{"compound": "ordered RbTa0.5Nb0.5O3", "space_group": "Pm", "method": "MACE-MPA-0 (machine-learned potential)", "remark": "doubtful: it relaxed to a cell whose proportions differ from the given one's by over 8%", "formation enthalpy [eV per atom]": -2.62}
{"compound": "CdTe (cadmium telluride)", "space_group": "P63/mmc", "method": "DFT (LDA)", "electronic density of states near the Fermi level (within about 0.2 eV) [states/eV per atom]": 0.241, "Fermi-surface average of vF [10⁵ m/s]": 4.562}
{"compound": "NaCoO2 (sodium cobalt oxide)", "space_group": "Pmmn", "method": "mBJ", "net magnetic moment μ [μB/atom]": 0.50}
{"compound": "Sn (tin)", "space_group": "Fm-3m", "method": "DFT (LDA)", "remark": "doubtful", "Fermi-surface average of vF [10⁵ m/s]": 14.87}
{"compound": "ordered NaCl0.8Br0.2", "space_group": "R-3m", "method": "DFT-HSE06", "calculated band-gap energy [eV]": 5.58}
{"compound": "Mg2O3Zn", "space_group": "P-3m1", "system": "uniaxially strained by +1.6% along [1-100]", "method": "rigid-ion Morse (force field)", "strain energy Es [meV/atom]": 1.920, "uniaxial stress (+ tensile, − compressive) [GPa]": 4.076}
{"compound": "La3O6Sc", "space_group": "R3", "system": "under biaxial strain of -0.8% in the (0001) plane", "method": "PET-OMAD-S+D3(BJ) (machine-learned potential)", "mean atomic volume [Å³ per atom]": 16.8}
{"compound": "ordered Hf0.5Zr0.5N", "space_group": "Amm2", "method": "DFT-r2SCAN", "electronic density of states near the Fermi level (within about 0.4 eV) [states/eV per atom]": 0.235}
{"compound": "GeSe (germanium selenide)", "system": "two-dimensional crystal, in-plane strain: +1.5%, biaxial", "method": "DFT-PBE", "ionisation energy [eV]": 4.76}
{"compound": "ordered Ga0.5Al0.5As", "space_group": "Cm", "system": "under biaxial strain of -1% in the (001) plane", "method": "DFT-r2SCAN", "maximum first-shell Al–neighbour separation r_max [Å]": 2.457, "out-of-plane strain normal to (001) [%]": 0.718}
{"compound": "Ta2V3Si", "space_group": "P63/mmc", "system": "+1.5% biaxial strain in the (0001) plane", "method": "SevenNet-0 (machine-learned potential)", "mean atomic volume [Å³ per atom]": 15.0}
{"compound": "ordered Ge0.5Si0.5S2", "space_group": "I-4", "method": "DFT-PBEsol", "compression modulus [GPa]": 24}
{"compound": "ordered Si0.5Ge0.5", "space_group": "Ama2", "system": "uniaxially strained by -1% along [010]", "method": "MACE-MPA-0 (machine-learned potential)", "mean atomic volume [Å³ per atom]": 21.6}
{"compound": "Ga3AlN2As2", "space_group": "Cm", "method": "SevenNet-0 (machine-learned potential)", "mean atomic volume [Å³ per atom]": 17.6}
{"compound": "CdO2Sn", "space_group": "P-6m2", "method": "r2SCAN+rVV10", "electronic density of states near the Fermi level (within about 0.2 eV) [states/eV per atom]": 0.207}
{"compound": "As2CaCo2", "space_group": "I4/mmm", "method": "PET-OMat-S (machine-learned potential)", "mean atomic volume [Å³ per atom]": 16.5}